Calculated properties

| crystal | space group | method | density [g/cm³] | energy above competing phases [meV/atom] |
|---|---|---|---|---|
| Fe3GeO12Sm4 | R-3, rhombohedral | HSE06 hybrid DFT | 7.47 | 81 |